Computed values

* Ti$_5$SiO$_{12}$ in P1: HSE (remark: doubtful: it includes the strain energy of another functional's geometry) excess enthalpy over a mechanical mixture of C2/c SiO$_2$ and C2/c TiO$_2$ 3.489 meV per atom